Computed values

According to r²SCAN on r²SCAN+rVV10 geometries, a surface Ir atom (bonded to 9 Ir, and to C of the adsorbate; 1.0 Å below the adsorbate-free surface's top heavy atom) beside intact adsorbed CF2 on Ir(111) with one fcc-bound O atom per four top-layer Ir atoms (2×2 periodicity) (surface concentration Γ = 0.98 nm⁻²) (remark: at best metastable, as a reacted form is lower) has a ground-state Bader charge of Ir of 0.11 e and a Bader charge of Ir with the core hole (hole charge included) of -0.06 e.